Simulation summary

Within DFT (PBEsol), Ru3Ir2Co5 (P3m1) is found to have a unit cell dimension a of 2.633 Å and a cell length c of 20.42 Å. SnGe6Se5Te2 (Imm2, No. 44) was studied in DFT (r2SCAN), where its unit cell dimension a equals 3.995 Å, its b-axis lattice constant equals 5.828 Å, its cell length c equals 30.63 Å, its D_calc equals 5.610 g/cm^3, its average nearest-neighbor distance ⟨d_NN⟩ equals 2.676 Å and its average distance from Se to its 6 nearest neighbors equals 2.947 Å. Within DFT (r2SCAN), Sn substituting for Sb (4-fold site) in Ru9Zn7Sb8 (Fm-3m) (1 in 8) is found to have a unit cell dimension a of 11.91 Å, a ⟨d⟩ from the doped site to its 4 NNs of 2.655 Å and a volume change per atom of 0.261 %. Within DFT (PBEsol), a S atom occupying an O lattice site (6-fold site) in Ba2EuTaO6 (I4/m, No. 87) (site fraction 1/18) is found to have a unit cell dimension a of 5.959 Å, a cell length c of 8.856 Å, a mean distance between the dopant and the closest atom of 2.460 Å and a volume change per atom of 3.757 %.